Computed values

HgZn₃Se₄ [Amm2] | HISS+SOC | calculated smallest direct gap 1.742 eV
CsTiO₆Cl [P312], +2.4% (0001) biaxial strain | DFT (r2SCAN) | calculated smallest direct gap 1.656 eV
CdIn₂SiO₆ [R3̄] | DFT (r2SCAN) | calculated smallest direct gap 1.983 eV
rhombohedral perovskite potassium metaniobate | rSCAN | calculated smallest direct gap 3.896 eV
K₃AgO₂ [Ibam] | revM11 | calculated smallest direct gap 7.888 eV
LiHg₂BSe₄ [I4̄], +3% biaxial strain parallel to (001), zero out-of-plane strain | r²SCAN+D3(BJ)-ATM | calculated smallest direct gap 0.873 eV
ZrSn₂SSe₅ [P3m1], lattice parameters set to TiSn₂SSe₅ values | DFT (LDA) (remark: doubtful: the gap is so narrow that the bands may be crossed or inverted) | calculated smallest direct gap 0.732 eV
RbBeP [P6̄m2] | hybrid DFT (HSE06) | calculated smallest direct gap 1.745 eV | hole mass (harmonic mean over directions) 0.438 m_e | shear modulus (Hill average) 34.51 GPa | Young's modulus (Hill average) 82.95 GPa | elastic constant C11 128.4 GPa | elastic constant C12 29.38 GPa
LiLuTe₂ [R3̄m] | DFT-PBEsol | calculated smallest direct gap 2.202 eV
ZnGa₂SnN₄ [I4̄] | hybrid DFT (HSE06) | calculated smallest direct gap 1.946 eV
Al₅N₂PAs₂ [Cm] | hybrid DFT (HSE06) | calculated smallest direct gap 1.426 eV
In₅Ga₂P₅As₂ [R3m], at 1 gigapascals | DD-RSH-CAM | calculated smallest direct gap 0.961 eV
Na₂ZnSiS₄ [I4̄] | rSCAN | calculated smallest direct gap 3.876 eV
wulfenite (lead molybdenum oxide), at 12 gigapascals | DFT (LDA) | calculated smallest direct gap 2.196 eV
In₃GaAlP₅ [R3m] | SOGGA11-X | calculated smallest direct gap 3.368 eV
KCuSe [P6̄m2] | hybrid DFT (HSE06) | calculated smallest direct gap 1.342 eV
BaTl₂S₂Se₂ [Cccm] | r²SCAN0 | calculated smallest direct gap 3.041 eV
HgZn₃Te₄ [Amm2] | hybrid DFT (HSE06) | calculated smallest direct gap 1.364 eV
Al₃PSb₂ [I4̄m2], -4.5% (001) biaxial strain | hybrid DFT (HSE06) | calculated smallest direct gap 1.366 eV
BeZnS₂ [Pmc2₁] | DFT-PBEsol | calculated smallest direct gap 3.242 eV
MgPb₂Zn₂Se₅ [I4̄m2] | DFT-PBEsol | calculated smallest direct gap 1.051 eV
CsRbSn2O3 [R-3m] | hybrid DFT (HSE06) | calculated smallest direct gap 1.831 eV
Ti3S5Se [Cm], on the lattice of Hf3S5Se | DFT (LDA) | calculated smallest direct gap 0.273 eV
CaGe₂Br₆ [R3̄m] | hybrid DFT (HSE06) | calculated smallest direct gap 3.143 eV